DFT results

Al1 As1 Cd1 Ge3 S1 Si3 (R3m, no. 160)
functional: HSEsol
energy of formation: -0.24 eV/atom

Sr4Bi3PaO12 (P-1)
functional: DFT-r2SCAN
energy of formation: -2.49 eV/atom

Sr2GeB2O7 (P-421m)
functional: DFT-r2SCAN
energy of formation: -2.73 eV/atom

D03-ordered Fe3Be
functional: DFT-r2SCAN
energy of formation: 0.01 eV/atom

rubidium rhenium oxide (Rb3ReO5) (P2_1, no. 4)
functional: r2SCAN0
energy of formation: -1.85 eV/atom

Ge4 O9 Sr1 (P321, no. 150)
functional: DFT-HSE06
energy of formation: -1.96 eV/atom

Co5Ir intermetallic (P-62m, no. 189)
functional: DFT-r2SCAN
energy of formation: 0.02 eV/atom

strontium titanium niobium oxide (Sr4TiNb3O12) (Im-3m, no. 229)
functional: DFT-r2SCAN
energy of formation: -3.19 eV/atom

B3 Nb1 O13 Ti3 (R3, no. 146)
functional: DFT-r2SCAN
energy of formation: -2.87 eV/atom

Li4Sr3Ge2N6 (C2/m)
functional: DFT-HSE06
energy of formation: -0.57 eV/atom

SrMn2GaAs3 (R3m)
functional: DFT-r2SCAN
energy of formation: -0.66 eV/atom

lanthanum actinium tantalum oxide (La2AcTa3O12) (Cmc2_1, no. 36)
functional: DFT-r2SCAN
energy of formation: -3.52 eV/atom

SrV2O5 (Pmmn)
functional: r2SCAN+U
energy of formation: -2.81 eV/atom

Na1 O6 Sb1 Te1 (P312, no. 149)
functional: r2SCAN+rVV10
energy of formation: -1.52 eV/atom

Fe2 Na3 O12 P3 Sr1 (R-3c, no. 167)
functional: r2SCAN+U
energy of formation: -2.47 eV/atom

Cd1 Cs1 K1 Si1 Te4 (C2/c, no. 15)
functional: DFT-HSE06
energy of formation: -0.73 eV/atom

holmium cobalt oxide (HoCo3O6) (C2/m, no. 12)
functional: DFT-r2SCAN
energy of formation: -1.97 eV/atom

neodymium scandium telluride (NdScTe2) (R-3m, no. 166)
functional: DFT-r2SCAN
energy of formation: -1.46 eV/atom

Fe2GeS4 (Pnma)
functional: DFT-r2SCAN
energy of formation: -0.46 eV/atom

Os8Al4Ge3Si6 (C2/c)
functional: DFT-r2SCAN
energy of formation: -0.39 eV/atom

scandium aluminum selenide (ScAlSe3) (R3m, no. 160)
functional: r2SCAN+rVV10
energy of formation: -1.47 eV/atom

magnesium gold oxide (MgAu2O4) (I4_1/amd, no. 141)
functional: DFT-r2SCAN
energy of formation: -0.90 eV/atom

Co1 Nd1 O9 Pb1 Sr1 Ti2 (Ima2, no. 46)
functional: r2SCAN+rVV10
energy of formation: -2.89 eV/atom

lithium beryllium carbide (Li3BeC2) (Cm, no. 8)
functional: vdW-DF-cx
energy of formation: -0.02 eV/atom